Relaxed structures from a DFT study of Se on O's site in HfZrO4 (P21)

They can include metastable forms and reference structures, such as a clean host or a free molecule. Learned potentials proposed many of the starting structures, and made any amorphous part.

A periodic cell (Hf16O63SeZr16, charge +4), relaxed in DD-RSH-CAM with forces of up to 0.25 eV/Å left:
96
Lattice="-0.0046 0 10.5321 10.0993 0 5.2652 -0.0023 10.1551 5.266" pbc="T T T"
O 0.122 1.279 1.196
Zr 1.102 2.726 2.525
Zr 4.712 0.131 2.838
O 2.872 3.234 3.379
O 0.236 1.28 3.836
O 0.14 6.346 3.831
O 0.168 3.835 4.036
O 5.467 1.468 4.067
O 2.869 0.452 4.177
O 2.799 5.897 4.521
O 8.03 0.646 4.633
Hf 3.947 2.638 5.163
Hf 1.176 5.073 5.41
Hf 6.33 0.021 5.593
O 2.205 3.3 5.96
O 7.236 3.286 5.972
O 2.227 8.589 6.118
O 4.853 6.35 6.449
O 4.859 1.282 6.504
O 4.852 3.83 6.663
O 2.216 0.795 7.071
O 7.234 5.811 7.129
O 2.141 5.863 7.122
O 7.333 0.813 7.215
Zr 1.17 2.558 7.71
Zr 0.934 7.46 7.683
Zr 6.281 7.53 7.703
Zr 6.229 2.588 7.751
Se 2.324 9.764 7.803
Zr 3.854 0.02 8.073
Zr 3.821 5.126 8.056
Zr 8.888 5.107 8.057
O 2.795 8.233 8.508
O 7.906 3.304 8.631
O 2.813 3.356 8.63
O 7.9 8.325 8.583
O 0.139 1.246 9.013
O 5.201 1.288 9.11
O 0.095 6.279 9.077
O 5.175 6.385 9.099
O 5.21 3.847 9.294
O 0.152 8.838 9.332
O 0.156 3.771 9.351
O 5.339 8.902 9.398
O 7.935 0.761 9.842
O 7.838 5.85 9.769
O 2.808 5.906 9.791
O 2.778 0.827 9.866
Hf 3.843 2.593 10.335
Hf 8.842 7.607 10.322
Hf 8.919 2.547 10.35
Hf 3.902 7.623 10.427
Hf 1.174 5.059 10.671
Hf 6.189 5.106 10.67
Hf 1.11 10.117 10.766
O 2.196 3.291 11.32
O 7.265 3.305 11.264
O 7.217 8.334 11.284
O 2.231 8.393 11.261
O 9.849 1.257 11.729
O 4.884 1.372 11.724
O 9.849 6.313 11.699
O 4.845 6.386 11.726
O 9.931 3.798 11.938
O 4.858 3.877 11.922
O 9.832 8.863 11.854
O 4.887 8.911 12.015
O 2.155 5.8 12.436
O 7.176 5.764 12.45
O 6.992 0.648 12.59
Zr 6.256 2.714 12.963
Zr 1.169 7.584 12.983
Zr 6.237 7.601 13.031
Zr 8.85 5.009 13.318
Zr 3.831 5.099 13.318
Zr 8.964 10.126 13.345
O 7.926 3.235 13.916
O 7.896 8.402 13.885
O 2.752 8.456 13.977
O 5.151 6.395 14.368
O 0.099 8.849 14.5
O 5.196 3.894 14.566
O 5.187 8.906 14.613
O 7.836 5.853 15.029
Hf 3.869 7.623 15.624
Hf 8.884 7.585 15.628
Hf 8.918 2.507 15.657
Hf 1.039 10.12 15.686
Hf 6.216 5.087 15.944
Hf 6.253 10.15 15.886
O 7.293 8.407 16.508
O 9.922 6.349 16.964
O 9.875 3.831 17.221
O 4.979 8.866 17.213
O 9.947 8.896 17.202
Zr 8.824 10.132 18.546

A periodic cell (Hf16O63SeZr16, charge +3, net moment 1 μB), relaxed in DD-RSH-CAM with forces of up to 0.27 eV/Å left:
96
Lattice="-0.0046 0 10.5321 10.0993 0 5.2652 -0.0023 10.1551 5.266" pbc="T T T"
O 0.073 1.318 1.177
Zr 1.117 2.938 2.441
Se 1.847 0.549 2.787
O 2.853 3.321 3.408
O 0.208 1.303 3.836
O 0.145 6.351 3.85
O 5.254 1.283 3.92
O 0.138 3.875 4.051
O 2.731 0.608 4.343
O 7.949 0.71 4.579
Hf 3.92 2.616 5.144
Hf 1.186 5.104 5.446
Hf 6.272 0.015 5.508
O 7.217 3.245 5.953
O 2.207 3.304 5.981
O 2.233 8.462 5.994
O 4.888 6.315 6.429
O 4.844 1.268 6.47
O 4.863 3.806 6.661
O 2.208 0.755 7.124
O 7.241 5.781 7.118
O 2.207 5.87 7.147
O 7.28 0.781 7.187
Zr 1.176 2.554 7.721
Zr 6.231 2.566 7.738
Zr 6.32 7.504 7.714
Zr 1.231 7.652 7.714
Zr 3.859 5.089 8.05
Zr 8.874 5.131 8.078
Zr 4.329 9.981 8.065
O 2.845 3.293 8.621
O 7.904 3.304 8.622
O 3.016 8.284 8.578
O 7.925 8.31 8.604
O 0.144 1.242 9.04
O 5.215 1.267 9.111
O 5.222 6.329 9.096
O 0.179 6.351 9.063
O 0.175 3.798 9.299
O 5.218 3.805 9.313
O 0.153 8.875 9.365
O 5.36 8.855 9.359
O 7.939 0.776 9.812
O 2.847 5.839 9.802
O 7.85 5.845 9.789
O 2.8 0.782 9.877
Hf 3.858 2.545 10.351
Hf 8.877 2.583 10.382
Hf 3.868 7.59 10.354
Hf 8.882 7.592 10.381
Hf 1.148 5.124 10.61
Hf 6.194 5.072 10.691
Hf 1.07 10.057 10.874
O 2.19 3.335 11.266
O 7.235 3.287 11.265
O 2.201 8.33 11.268
O 7.252 8.387 11.284
O 4.83 1.22 11.749
O 9.858 1.268 11.734
O 4.851 6.338 11.727
O 9.937 6.364 11.728
O 4.866 3.791 11.947
O 9.927 3.815 11.929
O 9.905 8.896 11.905
O 4.877 8.896 11.968
O 7.236 5.826 12.414
O 7.14 0.707 12.477
O 2.116 5.722 12.457
Zr 6.225 2.561 12.999
Zr 1.187 7.552 13.019
Zr 6.216 7.6 12.993
Zr 3.86 5.081 13.313
Zr 8.914 5.085 13.295
Zr 3.873 10.147 13.341
Zr 8.88 10.096 13.32
O 7.903 3.268 13.883
O 2.812 8.404 13.907
O 7.881 8.394 13.883
O 5.201 6.345 14.351
O 0.121 8.845 14.55
O 5.212 3.818 14.577
O 5.203 8.884 14.599
O 7.892 5.834 15.032
O 2.816 5.876 15.041
Hf 8.914 2.533 15.601
Hf 3.864 7.591 15.619
Hf 8.911 7.579 15.606
Hf 1.081 10.069 15.752
Hf 6.236 5.058 15.918
Hf 6.267 10.134 15.913
O 7.316 8.388 16.512
O 9.929 6.385 16.973
O 9.804 3.906 17.132
O 5.009 8.799 17.183
O 9.941 8.88 17.268
Zr 8.834 10.137 18.578

A periodic cell (Hf16O63SeZr16, charge +2), relaxed in DD-RSH-CAM with forces of up to 0.28 eV/Å left:
96
Lattice="-0.0046 0 10.5321 10.0993 0 5.2652 -0.0023 10.1551 5.266" pbc="T T T"
Se 2.345 0.695 1.835
Zr 1.046 2.824 2.522
O 2.782 3.373 3.422
O 0.212 1.334 3.81
O 0.151 6.332 3.816
O 5.426 1.277 3.956
O 0.109 3.875 4.09
O 2.923 0.725 4.454
O 8.023 0.642 4.584
Hf 3.869 2.534 5.104
Hf 1.224 0.012 5.425
Hf 1.182 5.106 5.443
O 2.085 8.271 5.899
O 7.204 3.232 5.963
O 2.217 3.302 6.009
O 4.862 6.314 6.413
O 4.881 1.243 6.458
O 9.857 1.333 6.466
O 4.866 3.781 6.692
O 7.214 5.766 7.12
O 7.213 0.727 7.245
O 2.228 0.763 7.22
O 2.187 5.817 7.18
Zr 1.18 2.555 7.721
Zr 6.276 7.502 7.689
Zr 1.246 7.653 7.702
Zr 6.199 2.531 7.755
Zr 3.848 5.045 8.043
Zr 8.938 0.043 8.085
Zr 8.871 5.114 8.052
Zr 4.341 10.025 8.259
O 7.899 3.276 8.599
O 2.967 8.3 8.61
O 7.893 8.292 8.566
O 2.841 3.232 8.692
O 0.16 1.232 9.043
O 5.017 1.248 9.132
O 5.203 6.296 9.068
O 0.177 6.378 9.077
O 0.17 3.811 9.324
O 5.232 3.791 9.336
O 0.225 8.941 9.287
O 5.361 8.783 9.438
O 7.883 0.784 9.812
O 2.848 5.802 9.804
O 7.846 5.819 9.774
Hf 8.853 7.53 10.342
Hf 8.903 2.55 10.37
Hf 3.881 2.633 10.449
Hf 3.856 7.538 10.362
O 2.614 0.848 10.561
Hf 1.149 5.115 10.664
Hf 6.206 5.071 10.694
Hf 6.35 10.142 10.788
O 7.244 3.297 11.255
O 2.185 3.415 11.331
O 7.26 8.319 11.279
O 2.256 8.417 11.259
O 9.946 1.278 11.69
O 4.881 6.33 11.722
O 9.919 6.35 11.72
O 4.962 1.287 11.763
O 4.856 3.813 11.948
O 9.827 8.892 11.908
O 9.928 3.816 11.95
O 4.934 8.852 11.978
O 7.249 5.801 12.423
O 2.177 5.88 12.418
O 7.22 0.726 12.46
Zr 6.253 2.574 12.982
Zr 1.171 7.613 12.971
Zr 6.279 7.569 13.03
Zr 3.933 10.068 13.203
Zr 3.821 5.088 13.324
Zr 8.937 5.093 13.314
O 7.91 3.28 13.879
O 7.92 8.403 13.889
O 2.797 8.471 13.917
O 5.185 6.333 14.347
O 0.061 8.79 14.483
O 5.182 3.793 14.569
O 5.205 8.874 14.604
O 2.815 5.871 15.043
O 7.874 5.854 15.041
Hf 8.882 2.553 15.605
Hf 3.824 7.6 15.619
Hf 8.938 7.635 15.584
Hf 0.779 10.029 15.821
Hf 6.21 5.043 15.914
Hf 6.23 10.126 15.942
O 7.288 8.383 16.506
O 9.911 6.396 16.972
O 9.837 3.903 17.174
O 4.939 8.849 17.236
O 9.966 8.911 17.159
Zr 8.872 10.112 18.497

A periodic cell (Hf16O63SeZr16, charge +1, net moment 1 μB), relaxed in DD-RSH-CAM with forces of up to 0.28 eV/Å left:
96
Lattice="-0.0046 0 10.5321 10.0993 0 5.2652 -0.0023 10.1551 5.266" pbc="T T T"
Se 2.084 0.468 2.302
Zr 1.065 2.798 2.503
O 2.809 3.32 3.399
O 0.161 6.368 3.843
O 0.121 1.379 3.856
O 5.372 1.302 3.953
O 0.129 3.89 4.076
O 2.843 5.83 4.532
O 2.926 0.679 4.55
O 7.958 0.685 4.569
Hf 3.874 2.552 5.118
Hf 1.169 0 5.46
Hf 6.297 0.009 5.535
Hf 1.183 5.114 5.456
O 2.135 8.294 5.888
O 2.195 3.294 5.989
O 7.204 3.251 5.962
O 9.93 1.337 6.422
O 4.882 6.319 6.429
O 4.859 1.274 6.501
O 4.862 3.805 6.69
O 7.229 5.774 7.134
O 2.185 0.748 7.173
O 7.255 0.767 7.216
O 2.187 5.833 7.18
Zr 1.171 2.557 7.721
Zr 6.296 7.508 7.713
Zr 1.245 7.689 7.698
Zr 6.207 2.558 7.761
Zr 8.951 0.028 8.049
Zr 3.848 5.075 8.067
Zr 8.888 5.134 8.078
Zr 4.371 10.037 8.163
O 2.84 3.269 8.636
O 7.893 3.314 8.618
O 3.024 8.205 8.591
O 7.928 8.305 8.581
O 0.13 1.263 9.039
O 5.182 1.259 9.127
O 5.228 6.303 9.094
O 0.192 6.379 9.082
O 0.16 3.814 9.321
O 5.199 3.787 9.342
O 0.186 8.926 9.307
O 5.364 8.817 9.422
O 7.897 0.771 9.816
O 2.863 5.783 9.841
O 7.858 5.845 9.8
O 2.776 0.744 9.888
Hf 3.826 2.524 10.386
Hf 8.896 2.558 10.369
Hf 3.862 7.574 10.372
Hf 8.892 7.603 10.366
Hf 1.15 5.101 10.663
Hf 6.197 5.066 10.695
O 2.199 8.365 11.229
O 2.156 3.304 11.283
O 7.223 3.289 11.256
O 7.248 8.354 11.28
O 9.903 1.285 11.716
O 4.87 6.335 11.733
O 9.924 6.37 11.733
O 4.891 1.251 11.757
O 9.922 3.827 11.948
O 9.855 8.905 11.866
O 4.845 3.798 11.954
O 4.893 8.893 12
O 2.144 5.797 12.444
O 7.237 5.812 12.43
O 7.182 0.721 12.47
Zr 6.234 2.581 12.983
Zr 1.175 7.604 12.97
Zr 6.242 7.603 13.013
Zr 3.834 5.075 13.322
Zr 8.927 5.109 13.314
Zr 3.858 10.14 13.338
O 7.893 3.296 13.874
O 2.843 8.361 13.864
O 7.908 8.404 13.88
O 5.202 6.335 14.35
O 0.126 8.86 14.505
O 5.185 3.81 14.58
O 5.202 8.878 14.619
O 7.889 5.849 15.051
Hf 8.88 2.543 15.608
Hf 3.851 7.581 15.614
Hf 8.931 7.628 15.591
Hf 1.004 10.115 15.774
Hf 6.219 5.051 15.921
Hf 6.248 10.134 15.931
O 7.301 8.377 16.512
O 9.916 6.395 16.977
O 9.831 3.901 17.182
O 4.978 8.822 17.222
O 9.948 8.915 17.183
Zr 8.86 10.135 18.537

A periodic cell (Hf16O63SeZr16), relaxed in DD-RSH-CAM with forces of up to 0.40 eV/Å left:
96
Lattice="-0.0046 0 10.5321 10.0993 0 5.2652 -0.0023 10.1551 5.266" pbc="T T T"
Se 2.007 0.396 2.187
Zr 1.077 2.752 2.512
O 2.823 3.288 3.388
O 0.164 6.366 3.84
O 5.373 1.299 3.945
O 0.106 1.39 3.877
O 0.141 3.884 4.08
O 2.856 5.804 4.535
O 7.946 0.695 4.554
O 3.013 0.692 4.692
Hf 3.871 2.524 5.135
Hf 1.219 0.021 5.426
Hf 6.294 0.009 5.526
Hf 1.182 5.118 5.458
O 2.105 8.217 5.844
O 2.195 3.296 5.992
O 7.212 3.263 5.97
O 9.886 1.34 6.408
O 4.88 6.33 6.432
O 4.895 1.286 6.533
O 4.876 3.812 6.712
O 7.231 5.792 7.145
O 2.166 0.743 7.197
O 7.263 0.755 7.211
O 2.182 5.818 7.19
Zr 1.176 2.555 7.717
Zr 6.275 7.535 7.717
Zr 1.241 7.708 7.681
Zr 6.216 2.551 7.773
Zr 8.976 0.035 8.038
Zr 3.846 5.078 8.074
Zr 8.893 5.126 8.079
Zr 4.273 10.059 8.204
O 2.842 3.275 8.634
O 7.899 3.317 8.623
O 3.021 8.173 8.601
O 7.915 8.318 8.58
O 0.118 1.276 9.036
O 5.196 1.261 9.138
O 5.234 6.306 9.1
O 0.195 6.388 9.086
O 0.16 3.821 9.327
O 0.179 8.93 9.308
O 5.198 3.785 9.356
O 5.342 8.826 9.414
O 2.79 0.758 9.802
O 7.885 0.773 9.813
O 7.867 5.838 9.806
O 2.874 5.769 9.857
Hf 3.828 2.519 10.386
Hf 8.902 2.554 10.374
Hf 3.867 7.571 10.379
Hf 8.898 7.61 10.359
Hf 1.155 5.098 10.673
Hf 6.205 5.065 10.699
O 2.197 8.36 11.221
O 2.16 3.299 11.279
O 7.22 3.293 11.258
O 7.235 8.342 11.263
O 9.918 1.287 11.712
O 4.874 6.331 11.737
O 9.917 6.366 11.734
O 4.877 1.256 11.77
O 9.826 8.898 11.837
O 4.848 3.798 11.963
O 9.922 3.829 11.955
O 4.894 8.889 11.994
O 2.152 5.802 12.448
O 7.237 5.813 12.438
O 7.202 0.744 12.452
Zr 6.232 2.578 12.991
Zr 1.171 7.616 12.963
Zr 6.246 7.609 13.013
Zr 3.839 5.066 13.327
Zr 8.932 5.119 13.32
Zr 3.86 10.152 13.329
O 7.891 3.307 13.872
O 2.849 8.358 13.852
O 7.913 8.396 13.873
O 5.204 6.338 14.352
O 0.121 8.853 14.481
O 5.192 3.809 14.591
O 5.202 8.883 14.621
O 7.891 5.851 15.06
Hf 8.874 2.55 15.607
Hf 3.848 7.579 15.61
Hf 8.934 7.642 15.593
Hf 1.031 10.135 15.727
Hf 6.219 5.055 15.935
Hf 6.237 10.144 15.942
O 7.288 8.383 16.511
O 9.916 6.394 16.978
O 9.851 3.894 17.196
O 4.949 8.846 17.242
O 9.948 8.918 17.169
Zr 8.868 10.138 18.519

A periodic cell (Hf16O63SeZr16, charge -1, net moment 1 μB), relaxed in DD-RSH-CAM with forces of up to 0.22 eV/Å left:
96
Lattice="-0.0046 0 10.5321 10.0993 0 5.2652 -0.0023 10.1551 5.266" pbc="T T T"
Se 2.037 0.42 2.177
Zr 1.07 2.746 2.515
O 2.806 3.308 3.394
O 0.165 6.362 3.838
O 0.092 1.39 3.872
O 5.448 1.306 3.985
O 0.132 3.882 4.09
O 2.854 5.809 4.544
O 7.969 0.662 4.566
O 2.985 0.719 4.721
Hf 3.864 2.519 5.125
Hf 1.216 0.025 5.425
Hf 1.181 5.12 5.46
O 2.104 8.211 5.848
O 2.197 3.301 6.001
O 7.209 3.263 5.971
O 9.881 1.342 6.416
O 4.86 6.315 6.444
O 4.877 1.282 6.54
O 4.878 3.803 6.717
O 2.147 0.735 7.214
O 7.254 0.747 7.205
O 2.173 5.811 7.201
O 7.222 5.799 7.152
Zr 1.169 2.551 7.72
Zr 6.23 7.566 7.721
Zr 1.244 7.709 7.681
Zr 6.213 2.538 7.772
Zr 8.971 0.036 8.032
Zr 3.841 5.065 8.077
Zr 8.88 5.131 8.079
Zr 4.276 10.042 8.227
O 2.838 3.262 8.636
O 7.891 3.319 8.619
O 3.024 8.156 8.61
O 7.939 8.3 8.567
O 0.12 1.276 9.041
O 5.187 1.254 9.127
O 5.224 6.27 9.101
O 0.193 6.383 9.091
O 0.153 3.816 9.331
O 0.182 8.929 9.308
O 5.194 3.768 9.363
O 5.421 8.738 9.424
O 2.796 0.743 9.806
O 7.878 0.781 9.804
O 7.87 5.827 9.819
O 2.87 5.752 9.865
Hf 3.826 2.508 10.394
Hf 8.893 2.555 10.376
Hf 3.877 7.562 10.377
Hf 8.896 7.611 10.355
Hf 1.149 5.092 10.679
Hf 6.2 5.057 10.703
Hf 6.265 10.148 10.774
O 2.205 8.362 11.222
O 2.151 3.291 11.277
O 7.219 3.297 11.26
O 7.25 8.328 11.284
O 4.919 1.274 11.74
O 9.914 1.29 11.71
O 4.877 6.332 11.747
O 9.914 6.367 11.737
O 9.828 8.9 11.838
O 4.828 3.804 11.966
O 9.92 3.829 11.96
O 4.887 8.887 11.978
O 7.231 5.805 12.449
O 7.204 0.733 12.456
O 2.15 5.801 12.451
Zr 6.203 2.564 12.991
Zr 1.176 7.617 12.966
Zr 6.25 7.614 13.01
Zr 3.836 5.077 13.342
Zr 8.924 5.112 13.325
Zr 3.854 10.153 13.321
O 7.885 3.298 13.871
O 2.859 8.35 13.852
O 7.919 8.393 13.879
O 5.209 6.345 14.368
O 0.138 8.848 14.484
O 5.179 3.819 14.591
O 5.219 8.886 14.582
O 7.889 5.847 15.069
Hf 8.861 2.536 15.601
Hf 3.864 7.598 15.617
Hf 8.933 7.642 15.6
Hf 1.03 10.135 15.743
Hf 6.213 5.056 15.95
Hf 6.232 10.141 15.935
O 7.304 8.4 16.515
O 9.916 6.394 16.981
O 9.843 3.892 17.199
O 4.933 8.826 17.159
O 9.956 8.916 17.17
Zr 8.861 10.122 18.529

A periodic cell (Hf16O63SeZr16, charge -2), relaxed in HSE06 with forces of up to 0.11 eV/Å left:
96
Lattice="-0.0046 0 10.5321 10.0993 0 5.2652 -0.0023 10.1551 5.266" pbc="T T T"
Se 2.116 0.451 2.104
Zr 1.081 2.748 2.515
O 2.825 3.343 3.368
O 0.078 1.39 3.847
O 0.204 6.367 3.867
O 5.37 1.295 3.965
O 0.139 3.888 4.087
O 7.945 0.644 4.554
O 2.885 5.802 4.575
O 2.834 0.88 4.677
Hf 3.853 2.569 5.122
Hf 1.185 0.046 5.429
Hf 1.179 5.145 5.462
O 2.099 8.201 5.842
O 7.187 3.243 5.942
O 2.174 3.324 5.997
O 9.865 1.347 6.415
O 4.807 1.289 6.538
O 4.847 6.33 6.48
O 4.86 3.824 6.697
O 2.114 0.718 7.227
O 7.216 0.739 7.196
O 2.147 5.804 7.216
O 7.215 5.751 7.156
Zr 6.194 2.541 7.75
Zr 1.156 2.573 7.714
Zr 6.255 7.573 7.679
Zr 1.232 7.727 7.679
Zr 3.85 0.003 8.042
Zr 8.947 0.058 8.014
Zr 3.833 5.093 8.108
Zr 8.899 5.145 8.085
O 8.051 8.232 8.509
Zr 4.19 9.921 8.453
O 2.843 3.252 8.614
O 7.895 3.302 8.596
O 3.033 8.109 8.6
O 0.116 1.289 9.046
O 5.189 1.251 9.107
O 5.245 6.252 9.133
O 0.208 6.396 9.11
O 0.158 3.824 9.32
O 5.652 8.625 9.325
O 0.218 8.943 9.278
O 5.205 3.761 9.352
O 2.804 0.73 9.781
O 7.874 0.769 9.806
O 7.9 5.8 9.844
O 2.874 5.743 9.879
Hf 8.908 7.621 10.342
Hf 3.826 2.517 10.388
Hf 8.881 2.569 10.357
Hf 3.957 7.656 10.385
Hf 1.022 0.01 10.478
Hf 6.2 0.013 10.684
Hf 1.157 5.105 10.678
Hf 6.185 5.076 10.706
Hf 6.178 10.107 10.756
O 7.201 3.285 11.241
O 2.209 8.387 11.236
O 2.131 3.287 11.251
O 7.273 8.293 11.292
O 4.954 1.349 11.68
O 9.893 1.308 11.705
O 4.882 6.354 11.791
O 9.899 6.39 11.764
O 9.839 8.927 11.817
O 9.896 3.846 11.943
O 4.812 3.835 11.951
O 4.938 8.865 12.012
O 7.197 0.72 12.46
O 2.134 5.792 12.466
O 7.22 5.769 12.471
Zr 1.186 7.641 12.949
Zr 6.183 2.56 12.974
Zr 6.276 7.607 13.038
Zr 3.853 5.119 13.343
Zr 8.93 5.118 13.335
O 7.897 3.269 13.847
O 2.898 8.309 13.844
O 7.964 8.375 13.868
O 5.241 6.355 14.418
O 0.188 8.862 14.467
O 5.207 3.824 14.566
O 5.238 8.891 14.594
O 7.905 5.838 15.086
Hf 8.845 2.529 15.585
Hf 3.879 7.627 15.647
Hf 8.96 7.664 15.598
Hf 6.206 5.066 15.954
O 7.292 8.385 16.491
O 9.903 6.4 17.002
O 9.934 8.924 17.138
O 9.832 3.894 17.194
O 4.909 8.872 17.189
Zr 8.852 10.123 18.535

A periodic cell (Hf16O63SeZr16, charge -2), relaxed in DD-RSH-CAM with forces of up to 0.20 eV/Å left:
96
Lattice="-0.0046 0 10.5321 10.0993 0 5.2652 -0.0023 10.1551 5.266" pbc="T T T"
Se 2.137 0.483 2.088
Zr 1.083 2.749 2.528
O 2.803 3.373 3.39
O 0.047 1.392 3.811
O 0.189 6.352 3.847
O 5.348 1.28 3.951
O 0.126 3.877 4.103
O 7.925 0.66 4.535
O 2.874 5.822 4.563
O 2.812 0.904 4.67
Hf 3.852 2.562 5.127
Hf 1.195 0.028 5.434
Hf 1.189 5.133 5.46
O 2.111 8.219 5.857
O 2.193 3.342 6.017
O 7.2 3.258 5.956
O 9.874 1.334 6.388
O 4.819 1.286 6.525
O 4.863 6.327 6.459
O 4.876 3.819 6.718
O 7.235 5.77 7.142
O 2.133 0.736 7.215
O 7.231 0.759 7.18
O 2.168 5.825 7.203
Zr 1.161 2.558 7.716
Zr 6.263 7.562 7.681
Zr 1.232 7.714 7.675
Zr 6.197 2.53 7.756
Zr 8.94 0.048 8.004
Zr 3.827 5.078 8.11
Zr 8.889 5.132 8.085
O 8.036 8.25 8.522
Zr 4.178 9.902 8.476
O 2.821 3.271 8.629
O 7.873 3.322 8.611
O 3.01 8.119 8.621
O 0.103 1.273 9.026
O 5.171 1.244 9.084
O 5.23 6.24 9.113
O 0.19 6.388 9.092
O 0.14 3.812 9.339
O 5.646 8.602 9.326
O 0.209 8.942 9.286
O 5.187 3.752 9.37
O 2.786 0.751 9.761
O 7.856 0.784 9.79
O 7.883 5.822 9.83
O 2.861 5.757 9.866
Hf 8.905 7.609 10.347
Hf 3.823 2.506 10.391
Hf 8.873 2.551 10.359
Hf 3.952 7.649 10.392
Hf 6.205 0.004 10.685
Hf 1.165 5.093 10.679
Hf 6.189 5.065 10.701
Hf 6.181 10.095 10.756
O 2.146 3.306 11.27
O 7.218 3.303 11.256
O 7.287 8.315 11.301
O 2.217 8.398 11.257
O 9.915 1.3 11.681
O 4.98 1.356 11.653
O 9.917 6.377 11.747
O 4.9 6.347 11.776
O 9.852 8.917 11.832
O 4.832 3.831 11.975
O 9.915 3.836 11.965
O 4.955 8.86 12.03
O 7.223 0.745 12.446
O 2.156 5.812 12.456
O 7.241 5.79 12.456
Zr 6.187 2.548 12.974
Zr 1.189 7.629 12.956
Zr 6.282 7.595 13.039
Zr 3.852 5.109 13.341
Zr 8.928 5.106 13.332
Zr 3.843 10.147 13.306
O 7.877 3.289 13.858
O 2.88 8.333 13.858
O 7.946 8.394 13.882
O 5.228 6.349 14.396
O 0.171 8.845 14.478
O 5.196 3.817 14.585
O 5.223 8.884 14.615
O 7.89 5.857 15.069
Hf 8.834 2.51 15.583
Hf 3.873 7.619 15.646
Hf 8.954 7.655 15.599
Hf 1.019 10.152 15.729
Hf 6.213 5.06 15.952
O 7.31 8.403 16.505
O 9.923 6.396 16.983
O 9.85 3.891 17.223
O 4.931 8.868 17.217
O 9.946 8.916 17.154
Zr 8.845 10.105 18.531
